Calculated properties

crystal; system; theory; remark; layer-resolved density of states at E_F for cation layer 1 [per eV per cation]; layer-resolved density of states at E_F for cation layer 2 [per eV per cation]; layer-resolved density of states at E_F for cation layer 3 [per eV per cation]; layer-resolved density of states at E_F for cation layer 4 [per eV per cation]; layer-resolved density of states at E_F for cation layer 5 [per eV per cation]; layer-resolved density of states at E_F for cation layer 6 [per eV per cation]
a shorted capacitor of polar (Pca21) HfO2 (001) between Ti-ended TiN(111) electrodes; 8 cation planes thick, rock-salt TiN strained to fit the film, abrupt single-domain model, polarization counted from cubic fluorite, with 1 O added for each outermost cation at its top interface, polarized away from the top interface, planes counted from the interface that the polarization points away from; r²SCAN+rVV10; not checked against measurements; 0.023; 0.0013; 0.00012; 2.1e-05; 0.00012; 0.0015